Formula, Symmetry, Case, Theory, Theoretical max. energy gap near E_F [eV], Theoretical energy gap between occupied and unoccupied states [eV]
Mg2CdZnO4, No. 6, "neutral magnesium-on-cadmium antisite (site 2 of 2), periodic cell with 32 atoms", HSE06 hybrid DFT, 2.872, 2.872